Simulation summary

1. tetragonal LaRu2As2 (space group P4/nmm, #129): DFT (r2SCAN) shear modulus 54.8 GPa, elastic modulus (E) 147 GPa, Poisson coefficient 0.34, volumetric mass density 8.84 g/cm^3, bulk modulus of elasticity 153 GPa, universal anisotropy factor A_U 0.05
2. CaBiCuSe3 (space group P21/m): r2SCAN+rVV10 shear modulus 22.6 GPa, elastic modulus (E) 59.2 GPa, Poisson coefficient 0.31, volumetric mass density 6.18 g/cm^3, bulk modulus of elasticity 51.4 GPa, universal anisotropy factor A_U 1.2
3. CaIrPN (space group P4/nmm): DFT (r2SCAN) shear modulus 89.5 GPa, elastic modulus (E) 226 GPa, Poisson coefficient 0.26, volumetric mass density 7.61 g/cm^3, bulk modulus of elasticity 158 GPa, universal anisotropy factor A_U 0.38
4. D019 WIr3: DFT (r2SCAN) shear modulus 209 GPa, elastic modulus (E) 531 GPa, Poisson coefficient 0.27, volumetric mass density 21.9 g/cm^3, bulk modulus of elasticity 382 GPa, universal anisotropy factor A_U 0.09
5. tetragonal Sr2Zn7In (space group P-4m2, #115): DFT (r2SCAN) shear modulus 26.2 GPa, elastic modulus (E) 67.7 GPa, Poisson coefficient 0.29, volumetric mass density 5.94 g/cm^3, bulk modulus of elasticity 54.6 GPa, universal anisotropy factor A_U 0.68
6. cubic calcium scandate (space group Fd-3m, #227): DFT (r2SCAN) shear modulus 51.8 GPa, elastic modulus (E) 139 GPa, Poisson coefficient 0.34, volumetric mass density 3.46 g/cm^3, bulk modulus of elasticity 145 GPa, universal anisotropy factor A_U 1.3 [experiment: CaSc2O4 (Pnma): density 3.89 g/cm³]
7. hexagonal CaRh3Cu2 (space group P6/mmm, #191): DFT (r2SCAN) shear modulus 61.4 GPa, elastic modulus (E) 161 GPa, Poisson coefficient 0.31, volumetric mass density 8.20 g/cm^3, bulk modulus of elasticity 145 GPa, universal anisotropy factor A_U 0.06
8. tetragonal Ca8Sb5Te (space group I-4, #82): r2SCAN+rVV10 shear modulus 23.6 GPa, elastic modulus (E) 59.8 GPa, Poisson coefficient 0.27, volumetric mass density 4.19 g/cm^3, bulk modulus of elasticity 43.0 GPa, universal anisotropy factor A_U 0.32
9. monoclinic Zr5Fe2 (space group C2/c, #15): DFT (r2SCAN) shear modulus 30.8 GPa, elastic modulus (E) 83.4 GPa, Poisson coefficient 0.35, volumetric mass density 6.79 g/cm^3, bulk modulus of elasticity 94.4 GPa, universal anisotropy factor A_U 0.15
10. Rh4SiP (space group R-3m): DFT (r2SCAN) shear modulus 71.7 GPa, elastic modulus (E) 195 GPa, Poisson coefficient 0.36, volumetric mass density 9.20 g/cm^3, bulk modulus of elasticity 235 GPa, universal anisotropy factor A_U 3.3
11. Au2Zn2Sb (space group I4/mmm): DFT (r2SCAN) shear modulus 15.8 GPa, elastic modulus (E) 45.0 GPa, Poisson coefficient 0.42, volumetric mass density 11.4 g/cm^3, bulk modulus of elasticity 98.3 GPa, universal anisotropy factor A_U 26
12. tetragonal Ba3Ag2 (space group I4/mmm, #139): r2SCAN+rVV10 shear modulus 9.6 GPa, elastic modulus (E) 24.7 GPa, Poisson coefficient 0.29, volumetric mass density 5.40 g/cm^3, bulk modulus of elasticity 20.0 GPa, universal anisotropy factor A_U 0.25